Simulation summary

formula; space group; case; functional; remark; E_surf [J m⁻²]
BaMg2Sn2; P4/nmm; (100) surface, 9.7 Å film; HSE06; doubtful: it includes the strain energy of another functional's geometry; 0.69
AgYSe2; P-3m1, no. 164; (11-20) slab, film thickness 8.0 Å; LDA; doubtful: it includes the strain energy of another functional's geometry; 0.69
Na2KP; Fm-3m, no. 225; (110) slab, film thickness 10.1 Å; LAK; doubtful: it includes the strain energy of another functional's geometry; 0.40
Rb2HgGeSe4; I-4; (100) surface, 11.6 Å film; HSE06; -; 0.14
VNi5; Cmmm; (100) surface, 3.5 Å film; HSE06; doubtful: it includes the strain energy of another functional's geometry; 2.48
Sc3NiAu2; P-3m1; (10-10) surface, 12.1 Å film; PBEsol; -; 1.43
CuAg6; R-3, no. 148; (11-20) slab, film thickness 11.2 Å; r2SCAN+rVV10; -; 1.42
NiZn2Al6; P-62m; (10-10) surface, 6.0 Å film; HSE06; doubtful: it includes the strain energy of another functional's geometry; 0.90